GGA-PBE predicts that a 2D slab of S1 Se1 Sn1 has an E_vac − E_CBM of 5.3 eV. DFT-LDA gives a (110)-oriented Hf1 O4 Si1 surface (F-43m) (t_film = 5.9 Å) an E_vac − E_CBM of 3.6 eV. HSE06@PBE gives a 2D slab of ordered W0.5Mo0.5S2 (Cm) (2-layer-thick film) (remark: doubtful) an E_vac − E_CBM of 3.8 eV. GGA-PBEsol predicts that a (001)-oriented rock-salt AgCl surface (Fm-3m) (t_film = 16.8 Å) has an E_vac − E_CBM of 4.7 eV. When AgCl (Fm-3m) is measured, the electron affinity is 3 eV.